Simulation summary

crystal  space group  system  functional  result  expt.
Mo<sub>3</sub>TlTe<sub>3</sub>  P6<sub>3</sub>/m, No. 176  -0.5% isotropic strain within the (10-10) plane  PBEsol  unit-cell edge length c 4.540 Å; crystal density 8.329 g/cm³; average nearest-neighbor distance ⟨d<sub>NN</sub>⟩ 2.834 Å; smallest first-neighbour distance of tellurium 2.805 Å; longest center-to-vertex distance in the Te coordination polyhedron 2.848 Å; ε<sub>zz</sub> (z normal to the (10-10) plane) 0.471 %  unstrained Mo3TlTe3 (P63/m): c = 4.594 Å
TaBGe<sub>2</sub>  P3m1, No. 156  -  rSCAN  formation enthalpy 0.28 eV atom⁻¹  -